With r²SCAN, we obtain for orthorhombic InAlMg4B12 (Immm, No. 71) (remark: doubtful: it includes the strain energy of another functional's geometry) an E_mix (ref. Mg2AlB6 and Mg2InB6, both P6/mmm) of 29.33 meV atom⁻¹.